PBEsol run on TaNi (P4/nmm, no. 129) finished: bulk modulus = 230 GPa
PET-OMat-S (machine-learned potential) run on Mg3Ga2Al (Ibam, no. 72) finished: bulk modulus = 49 GPa
PBEsol run on ZrTi4Co (P4/mmm, no. 123) finished: bulk modulus = 126 GPa
PET-MAD-S 1.6 (machine-learned potential) run on Ta4CN3 (P-6m2, no. 187) finished: bulk modulus = 274 GPa
PBEsol run on AgZnGaSe3 (P1, no. 1) finished: bulk modulus = 61 GPa
LDA run on BiSbSSe2 (P2/m, no. 10) finished: bulk modulus = 46 GPa
SevenNet-0 (machine-learned potential) run on Hf4Zr3C2N5 (I4mm) finished: bulk modulus = 252 GPa
PBEsol run on Hf10Ga6N (P-31m, no. 162) finished: bulk modulus = 137 GPa